Within PET-OMat-S (machine-learned potential), orthorhombic RuAl7 (space group Fmmm, No. 69) is found to have an atomic volume of 15.4 Å³ per atom.
Sr2LaFe2RuO9 (space group P-3m1) was studied in PBEsol, where its magnetic moment per atom equals 0.61 Bohr magnetons per atom.
Within SevenNet-l3i5+D3(BJ) (machine-learned potential), HfRhBi (space group F-43m) is found to have an atomic volume of 21.5 Å³ per atom.
Within WC, orthorhombic BiInSb2Te6 (space group Imm2, No. 44) is found to have an atomic volume of 31.8 Å³ per atom.
Within WC, rhombohedral Zn2TiPbO6 (space group R3, No. 146) is found to have a directional harmonic mean hole mass ⟨1/m_h*⟩⁻¹ of 2.048 m_0, a G_VRH of 63.15 GPa, a Young's modulus (Voigt–Reuss–Hill average) of 169.2 GPa, an elastic modulus C11 of 289.0 GPa and an elastic modulus C12 of 152.9 GPa.
Within N12, monoclinic Ir2In2B (space group C2/m, No. 12) is found to have an atomic volume of 15.6 Å³ per atom.
MgIr3 (space group Imm2) (at 6 GPa) was studied in SCAN, where its atomic volume equals 13.5 Å³ per atom.
tetragonal CZTS (Cu2ZnSnS4) (space group I-4, No. 82) (biaxial ε_∥ = +2.4%, (001) plane) was studied in PBEsol+D3(BJ), where its elastic strain energy equals 5.359 meV/atom and its ⟨σ_∥⟩ (tension positive) equals 1.973 GPa.